Computed values

crystal; symmetry; case; functional; result
TiSn4S7Se3; P3m1; -; r2SCAN+D3(BJ); "lattice constant a 3.662 Å; lattice constant c 29.93 Å"
trigonal As1 In2 P1; P3m1; -; DFT-r2SCAN; "lattice constant a 4.238 Å; lattice constant c 27.86 Å"
tetragonal Al2 Ga1 Y1; P4/mmm; In_Al defect, 1-in-16 replacement; DFT-r2SCAN; "lattice constant a 4.236 Å; lattice constant c 4.302 Å; mean distance from the doped site to its 12 nearest neighbours 3.076 Å; change in volume per atom 1.495 %"
Co2Pt5Ni5; C2/m; Ga substituting for Pt (next to 8 Ni and 4 Pt), 1 in 15; DFT-r2SCAN; "lattice constant a 11.23 Å; lattice constant b 3.681 Å; lattice constant c 8.294 Å; mean distance from the doped site to its 12 nearest neighbours 2.624 Å; change in volume per atom -0.458 %"
tetragonal Ge1 Ni5 S2; I4/mmm; -; r2SCAN+rVV10; "lattice constant a 3.534 Å; lattice constant c 17.06 Å; density 6.704 g/cm³; mean distance to the nearest neighbour 2.265 Å; mean spacing of the layers 8.530 Å"
tetragonal Al7 Au1 La2; P4mm; Si_Al defect (site 2 of 5), 1-in-28 replacement; DFT-r2SCAN; "lattice constant a 4.367 Å; lattice constant c 10.96 Å; mean distance from the doped site to its 5 nearest neighbours 2.575 Å; change in volume per atom -0.499 %"
triclinic Ba1 Si1 Te3; P-1; -; DFT-r2SCAN; "lattice constant a 5.793 Å; lattice constant b 8.086 Å; lattice constant c 8.221 Å; density 4.844 g/cm³; mean distance to the nearest neighbour 2.708 Å; shortest distance between two atoms 2.476 Å"
hexagonal Co3 Si1; P63/mmc; Ni_Co defect, 1-in-18 replacement; DFT-PBEsol; "lattice constant a 4.896 Å; lattice constant c 3.907 Å; mean distance from the doped site to its 12 nearest neighbours 2.434 Å; change in volume per atom 0.186 %"